| compound | theory | remark | result |
|---|---|---|---|
| SiH<sub>3</sub>Br on the (110) surface of molybdenum | rev-vdW-DF2 | some starts fell apart, so it may be short-lived | shortest interfacial Si–Mo bond, adsorbate Si to surface Mo 2.50 Å; shortest interfacial H–Mo bond, adsorbate H to surface Mo 1.82 Å; longest silicon-hydrogen bond length in the adsorbate 1.76 Å; adsorbate Si–Br bond length 2.24 Å |
| SiH2I adsorbed on Si-terminated Mo5Si3(110) | rev-vdW-DF2 | - | shortest interfacial Si–Mo bond, adsorbate Si to surface Mo 2.45 Å; shortest interfacial H–Mo bond, adsorbate H to surface Mo 1.84 Å; longest silicon-hydrogen bond length in the adsorbate 1.64 Å; adsorbate Si–I bond length 2.51 Å |
| SiI<sub>2</sub>N(CH<sub>3</sub>)<sub>2</sub> adsorbate on Mo<sub>3</sub>Si(110), Si-terminated | rev-vdW-DF2 | some starts fell apart, so it may be short-lived | shortest interfacial Si–Mo bond, adsorbate Si to surface Mo 2.46 Å; shortest interfacial I–Mo bond, adsorbate I to surface Mo 2.95 Å; longest carbon-nitrogen bond length in the adsorbate 1.46 Å; adsorbate N–Si bond length 1.71 Å; adsorbate Si–I bond length 2.75 Å |